Computed values

We ran DFT (r2SCAN) on Arᵢ diffusion in Mo₃Al (Pm3̄n, No. 223) (Ar surrounded by 1 Al and 4 Mo at the rate-determining saddle point for three-dimensional diffusion) and found that its lower vibrational energy ħω of Ar perpendicular to the migration path (host atoms fixed) is 44 meV and its energy ħω of the higher of the two Ar modes transverse to the diffusion path (frozen lattice) is 53 meV.